{"compound": "hydroxylated (1̄11)-oriented monoclinic HfO₂ surface with 2.3 × 10¹⁴ terminal and 2.3 × 10¹⁴ bridging OH per cm²", "system": "band of the twist of CH2 bonded to two C (mixed with the rock of CH3 bonded to C; one mode per cell) at the reacting site after the step O-H* + Ru(EtCp)(dmpd) → O-Ru(EtCp)* + Hdmpd (dmpd = 2,4-dimethylpentadienyl), computational cell 1.3 nm² in area", "method": "r²SCAN+rVV10", "remark": "not checked against measurements; the product may have lower forms", "out-of-plane IR intensity per cell [km/mol]": 0.8}
{"compound": "α-cristobalite SiO2(101) with 4.9 single silanols per nm²", "system": "band of the Hf-O stretch of OH bonded to Ga and Hf (mixed with the skeletal bend at Ga bonded to two C and two O; one mode per cell) at the reacting site after the step Hf-O-H* + GaMe3 → Hf-O-GaMe2* + CH4 (earlier: HfCl4 binds at O-H and loses Cl as HCl, then H2O replaces the grafted group's Cl with OH, releasing HCl (three times)), 1.6 nm² cell", "method": "DFT (PBEsol)", "remark": "not checked against measurements; the product may have lower forms; rough, from few k-points", "in-plane infrared intensity I_x + I_y per cell [km/mol]": 72}
{"compound": "bare Cu(111)", "system": "band of the bend of CH bonded to two C and Ru (mixed with the C-C stretch of CH bonded to two C and Ru; the 4th highest in wavenumber of 6 such; 2 modes per cell) at the reacting site after the step RuCp2 → Ru(C5H5)* + C5H5*, 0.9 nm² cell", "method": "r²SCAN+rVV10", "remark": "not checked against measurements; the product may have lower forms", "out-of-plane IR intensity per cell [km/mol]": 0.9}
{"compound": "a-Si₃N₄ with 4.3 NH₂ sites/nm² and 4.3 NH sites/nm²", "system": "band of the antisymmetric deformation of CH3 bonded to Si (6 modes per cell) at the reacting site after the step N-H* + SiMe3(NMe2) → N-SiMe3* + HNMe2, computational cell 1.2 nm² in area", "method": "DFT (PBEsol)", "remark": "not checked against measurements; one small patch, and a learned potential made the glass; the product may have lower forms", "out-of-plane IR intensity per cell [km/mol]": 6.0}